YAuAl (F4̄3m, cubic) was studied in GGA-PBEsol, where its electronic DOS in a window of about ±0.2 eV centered on the Fermi energy equals 1.476 states/eV per atom and its mean carrier speed at the Fermi energy equals 2.001 10⁵ m/s.
Within GGA-PBE, Sb₂NAs (P4̄m2, tetragonal) is found to have an electronic DOS in a window of about ±0.2 eV centered on the Fermi energy of 0.263 states/eV per atom and a mean carrier speed at the Fermi energy of 4.482 10⁵ m/s.
Ta₃Ge₄Si₂ (C222, orthorhombic) (+2% [001] uniaxial strain) was studied in GGA-PBE, where its electronic DOS in a window of about ±0.2 eV centered on the Fermi energy equals 0.393 states/eV per atom.
Within r2SCAN+rVV10, TiS₂ (titanium disulfide) (P6₃/mmc, hexagonal) (remark: doubtful) is found to have an electronic DOS in a window of about ±0.2 eV centered on the Fermi energy of 0.183 states/eV per atom.
Li₂C₃ (C2/m, monoclinic) (constrained to the Li₂N₃ lattice) was studied in DFT-LDA, where its electronic DOS in a window of about ±0.2 eV centered on the Fermi energy equals 0.193 states/eV per atom.
NiPd (Pm3̄m, cubic) (at a pressure of 1.5 GPa) was studied in PW91 (remark: doubtful), where its electronic DOS in a window of about ±0.2 eV centered on the Fermi energy equals 1.466 states/eV per atom.
Within GGA-PBEsol, Hf₂TaC₃ (P3̄m1, trigonal) is found to have an electronic DOS in a window of about ±0.2 eV centered on the Fermi energy of 0.231 states/eV per atom.
Be₅Hf (P6/mmm, hexagonal) was studied in GGA-PBE, where its electronic DOS in a window of about ±0.2 eV centered on the Fermi energy equals 0.229 states/eV per atom.
SnZnO2 (P-4m2) was studied in GGA-PBEsol, where its electronic DOS in a window of about ±0.2 eV centered on the Fermi energy equals 0.059 states/eV per atom.
Within r2SCAN+D3(BJ), AuBi3 (P4/mmm) (at 2 GPa) is found to have an electronic DOS in a window of about ±0.2 eV centered on the Fermi energy of 0.429 states/eV per atom and a mean carrier speed at the Fermi energy of 11.64 10⁵ m/s.
Within GGA-PBEsol, rammelsbergite (NiAs2) (Pnnm) is found to have an electronic DOS in a window of about ±0.2 eV centered on the Fermi energy of 0.408 states/eV per atom.
Within SCAN, EuSiSb2 (P3m1) (remark: doubtful) is found to have an electronic DOS in a window of about ±0.2 eV centered on the Fermi energy of 0.675 states/eV per atom and a degree of spin polarisation around EF of 38.30 %.
Ge₅C₃ (P3m1, trigonal) (at a pressure of 8 GPa) was studied in revTPSS, where its electronic DOS in a window of about ±0.2 eV centered on the Fermi energy equals 0.300 states/eV per atom.
Ag2PdSn (P4/nmm) was studied in GGA-PBE, where its electronic DOS in a window of about ±0.2 eV centered on the Fermi energy equals 0.357 states/eV per atom.
Within GGA-PBEsol, Fe2CoPd (P4/mmm) is found to have an electronic DOS in a window of about ±0.2 eV centered on the Fermi energy of 0.971 states/eV per atom, a mean carrier speed at the Fermi energy of 3.606 10⁵ m/s, a degree of spin polarisation around EF of -64.49 % and a largest atomic spin magnetic moment of 2.710 μ_B.
An atomically thin sheet of TiSnSe₄ was studied in r2SCAN+SOC, where its electronic DOS in a window of about ±0.2 eV centered on the Fermi energy equals 0.176 states/eV per atom.
Within GGA-PBEsol, Ca₃In₃CdPb (R3̄m, rhombohedral) is found to have an electronic DOS in a window of about ±0.2 eV centered on the Fermi energy of 0.578 states/eV per atom.
Within GGA-PBEsol, Nb₂CN (R3̄m, rhombohedral) (ε = +1.6% along [0001], all other strain components zero) is found to have an electronic DOS in a window of about ±0.2 eV centered on the Fermi energy of 0.318 states/eV per atom, a mean carrier speed at the Fermi energy of 7.133 10⁵ m/s, an elastic strain energy of 4.317 meV atom⁻¹ and a uniaxial stress (tension positive) of 7.891 GPa.
BaWSb₂ (I4/mmm, tetragonal) (constrained to the BaCrSb₂ lattice) was studied in DFT-LDA (remark: doubtful), where its electronic DOS in a window of about ±0.2 eV centered on the Fermi energy equals 0.431 states/eV per atom.
Within r²SCAN, TaOS (Cmmm, orthorhombic) is found to have an electronic DOS in a window of about ±0.2 eV centered on the Fermi energy of 0.416 states/eV per atom.
MgB₂ (magnesium diboride) (P6/mmm, hexagonal) (constrained to the AlB₂ lattice) was studied in GGA-PBEsol, where its electronic DOS in a window of about ±0.2 eV centered on the Fermi energy equals 0.218 states/eV per atom and its mean carrier speed at the Fermi energy equals 8.822 10⁵ m/s.
CoNi₃Al₄ (Im3̄m, cubic) ((001) plane strained biaxially by -0.5%) was studied in GGA-PBEsol, where its electronic DOS in a window of about ±0.2 eV centered on the Fermi energy equals 0.563 states/eV per atom, its degree of spin polarisation around EF equals -18.21 %, its largest atomic spin magnetic moment equals 0.567 μ_B, its elastic strain energy equals 0.236 meV atom⁻¹ and its average in-plane normal stress (+ tensile, − compressive) equals -0.680 GPa.
BaTi2SnS6 (P4/mmm) (at 2 GPa) was studied in GGA-PBEsol (remark: doubtful), where its electronic DOS in a window of about ±0.2 eV centered on the Fermi energy equals 0.259 states/eV per atom.
Within rev-vdW-DF2, GeS (germanium monosulfide) (P6₃/mmc, hexagonal) is found to have an electronic DOS in a window of about ±0.2 eV centered on the Fermi energy of 0.127 states/eV per atom and a ΔE (vs. Pnma phase) of 134.8 meV atom⁻¹.